With r²SCAN+rVV10, we obtain for CaCu2O4 (I41/a) (partner: Au(111)) a r2SCAN+rVV10 work of adhesion Wad with Au(111) of 1.36 J m⁻².